Computed values

MgBeGe2P4 (I-4, #82), (110) in-plane biaxial strain of +2% | GGA-PBEsol | computed band gap E_g: 0.84 eV
K2CaCl4 (C2/m) | WC | computed band gap E_g: 5.07 eV